{"formula": "H_fcc/Ru(0001) at θ_H = 1", "case": "Cl atom (bonded to Ru of the surface) of reacted Cl2 (split into 2 × Cl (on Ru)), adsorbate coverage of 0.99 per nm²", "xc": "r2SCAN on r2SCAN+rVV10 geometries", "remark": "other products may be lower", "ground-state Bader charge of Cl [e]": -0.49, "Bader atomic charge q(Cl) in the core-hole final state, hole charge counted [e]": 0.01, "adsorbate's uptake of Bader electrons in response to core ionisation (overstates the charge transfer)": 0.55}